First-principles data

We ran PET-OMAD-S (machine-learned potential) on monoclinic Mo7Ti (C2/m) (-2% [001] uniaxial strain) and found that its volume is 15.2 Å³ per atom.
We ran GGA-PBE on rhombohedral Al2GaYO6 (R32) and found that its volume is 10.6 Å³ per atom.
When triclinic Zr2Br3Cl5 (P1) (ε_biax = +2% in the (001) plane) is calculated with PBE+D3(BJ), the volume is 30.3 Å³ per atom.
We ran GGA-PBEsol on rhombohedral PbGe2C (R3m) and found that its volume is 20.6 Å³ per atom.